Pb2SnSTeSe (C2) / r2SCAN (remark: doubtful: the cell and its end members may not have kept one structure) / ΔE_mix vs. Imm2 Pb2SnSSe2 and Imm2 Pb2SnSTe2 13.20 meV per atom
Pb4Sn2S2TeSe3 (C2) / HSE06 (remark: doubtful: the cell and its end members may not have kept one structure) / ΔE_mix vs. Imm2 Pb2SnSSe2 and Imm2 Pb2SnSTe2 6.523 meV per atom
Pb4Sn2S2Te3Se (C2) / HSE12 (remark: doubtful: the cell and its end members may not have kept one structure) / ΔE_mix vs. Imm2 Pb2SnSSe2 and Imm2 Pb2SnSTe2 6.559 meV per atom